First-principles data

Crystal & Symmetry & System & observed & Functional & Remark & Electron affinity χ [eV] \\
\hline
high-temperature clinoenstatite (MgSiO3) & C2/c & (001) surface, 7.4 Å film & - & PBE+D3 & - & 2.67 \\
In$_{2}$GaSb$_{3}$ (11$\bar{2}$0) & #156 & 9.0 Å film & - & LDA & - & 3.98 \\
Ga$_{2}$NAs (11$\bar{2}$0) & #156 & 7.1 Å film & - & PBEsol & - & 4.37 \\
Sr$_{2}$ZrTiO$_{6}$ (100) & #87 & 8.4 Å film & - & PBEsol & - & 3.11 \\
InGaP$_{2}$ (100) & #31 & 6.1 Å film & - & PBE & - & 4.33 \\
2H-tin disulfide & #164 & freestanding sheet, 2 layers & SnS2 (P-3m1): electron affinity = 4.2 eV & revPBE+D3(BJ) & - & 5.40 \\
HfZrO$_{4}$ (HZO) & #59 & (010)-oriented surface, 3.6 Å film & - & PBE & - & 2.41 \\
Zn2CdS3 & Cmc21 & (100) surface, 11.9 Å film & - & r2SCAN & - & 3.80 \\
Cs2MgCdBr6 & P-3m1 & (10-10) surface, 19.7 Å film & - & PBEsol & - & 2.52 \\
InGaAlP3 & Imm2 & (010) surface, 7.9 Å film & - & PBEsol & - & 4.25 \\
Sn$_{2}$PtS$_{4}$Se$_{2}$ & #12 & freestanding sheet, 1 layer & - & PBE+D3(BJ) & - & 4.77 \\
Pb5S2Se3 & I4/mmm & (100) surface, 8.5 Å film & - & PBE & - & 3.47 \\
gamma-lithium aluminate (001) & - & 6.3 Å film & - & HSE06@PBE & - & 2.20 \\
BaSnS$_{2}$ (010) & #14 & 6.0 Å film & - & PBEsol & - & 2.00 \\
cubic cadmium fluoride (111) & - & 12.5 Å film & CdF2 (fluorite, Fm-3m): electron affinity = 4 eV (single crystal, photoemission yield) & revTPSS & - & 4.84 \\
MgZnO$_{2}$ (11$\bar{2}$0) & #166 & 9.1 Å film & - & rSCAN & - & 3.59 \\
BiSb$_{3}$Te$_{6}$ & #8 & freestanding sheet, 1 layer & - & LDA & doubtful & 3.96 \\
Ti2S3Se & Cm & sheet, 3 layers & - & LDA & doubtful & 5.98 \\
tetragonal strontium carbide (110) & #139 & 8.7 Å film & - & r2SCAN+D3(BJ) & - & 2.69 \\
SnSiO$_{4}$ (100) & #113 & 9.1 Å film & - & HSE06@PBE & - & 5.19 \\
PdSbTe (001) & #198 & 6.6 Å film & - & optB86b-vdW & - & 4.80 \\
SnGeSi$_{4}$ (100) & #44 & 6.0 Å film, hydrogen-capped & - & PBE & - & 3.47 \\
SnBiSbTe$_{4}$ & #160 & freestanding sheet, 2 layers & - & HSE06 & doubtful & 4.42 \\
WMoS4 & C2/m & sheet, 1 layer & - & PBE & - & 3.89 \\
LaCuOS (lanthanum copper oxysulfide) & #187 & (11$\bar{2}$0)-oriented surface, 8.0 Å film & - & PBE & - & 1.67 \\
SrZrO$_{3}$ (strontium zirconate) & #62 & (001)-oriented surface, 11.5 Å film & - & PBE & - & 1.67 \\
CdMg$_{3}$O$_{4}$ (010) & #8 & 6.7 Å film & - & PBE & - & 3.59 \\
In$_{2}$AlP$_{3}$ (010) & #9 & 3.5 Å film & - & r2SCAN & - & 3.18 \\
Bi$_{2}$SSe$_{2}$ & #166 & freestanding sheet, 3 layers & - & PBE+D3(BJ) & - & 5.10 \\
TiSSe & - & sheet & - & PBEsol & doubtful & 5.81 \\
orthorhombic indium monosulfide (001) & #58 & 5.9 Å film & - & HSE06@PBE & - & 4.60 \\
SnGe$_{2}$O$_{6}$ (001) & #15 & 7.9 Å film & - & HSE06@PBE & - & 5.87 \\